Simulation summary

We ran HSE06 ΔSCF on a Si atom (bonded to 1 O at 1.66 Å and 3 Si at 2.37 to 2.61 Å; 1.4 Å from the defect's centre; 0.9 Å into the Si from the interface) at an O vacancy (charge 0; 0.4 Å into the Si from the interface) in a stack of SiO2/Si(001) stack (structure 3) (remark: atoms' shifts narrowly missed their lab check; one small model of the interface; the frozen core made Si's shifts 12% too large in test molecules) and found that its core-level Si 2p binding-energy shift (relative to the mean line inside the Si without the defect) is 1.17 eV.
When the mean line of the regular Si atoms inside the amorphous SiO2 in a stack of nitrided SiO2 on Si0.75Ge0.25(110) strained to Si is calculated with HSE06 ΔSCF (remark: one small model of the interface; the frozen core made Si's shifts 12% too large in test molecules; includes this model's interface dipole), the core-level Si 2p binding-energy shift (relative to the mean line inside the Si0.75Ge0.25) is 3.92 eV.
We ran PBEsol ΔSCF on HSE06 geometries on a Si atom (bonded to 1 O at 1.67 Å, 1 C at 1.86 Å and 2 Si at 2.31 to 2.33 Å; bonded to the added C; 0.7 Å into the Si from the Si/SiO2 interface at the channel's upper face) at a Si dangling bond (backed by two Si and one O) with added CH3 (charge 0; 0.2 Å into the amorphous SiO2 from the Si/SiO2 interface at the channel's upper face) in a stack of HfO2 on Si(001) with an interfacial SiO2 layer (remark: atoms' shifts narrowly missed their lab check; one small model of the interface; the frozen core made Si's shifts 12% too large in test molecules) and found that its core-level Si 2p binding-energy shift (relative to the same atom without the defect) is -0.05 eV, its initial-state part of the Si 2p shift (relative to the same atom without the defect) is -0.02 eV and its final-state (screening) part of the Si 2p shift (relative to the same atom without the defect) is -0.03 eV.
We ran HSE06 ΔSCF on r2SCAN geometries on H_i–V_Si in sinoite (Si2N2O) (charge -3, atom: Si with 3 N at 1.62 to 1.78 Å and 1 O at 1.67 Å, 2.9 Å from the defect) (remark: such values missed their lab check; the frozen core may make Si's shifts 10 to 20% too large) and found that its core-level Si 2p binding-energy shift (relative to the perfect crystal) is -2.90 eV.